tetragonal B3N2P [I-4m2], +1.5% biaxial strain parallel to (110), zero out-of-plane strain
functional: GFN1-xTB (tight binding)
energy relative to the unstrained cell: 7.173 meV/atom
mean in-plane stress, positive in tension: 9.528 GPa